Calculated properties

formula & symmetry & system & method & result \\
\hline
CdSiN2 & #122 & (001)-plane biaxial strain: +1.2% & optB88-vdW & mean atomic volume 12.2 Å3/atom \\
FeCo2Ga4 & #139 & - & PBEsol+DMFT & largest long-lived d-shell local moment in the paramagnetic state 0.395 μB; largest instantaneous d-electron local moment 1.774 μB; effective mass enhancement 1.563 \\
TiNbNi2Zn2 & P-3m1 & -1% uniaxial strain along [1-100] & r2SCAN & mean atomic volume 13.3 Å3/atom \\
Au2HPS4 & #1 & (001)-plane biaxial strain: +3% & PBEsol & strain energy Es 1.889 meV/atom; mean biaxial stress (tension positive) 0.371 GPa \\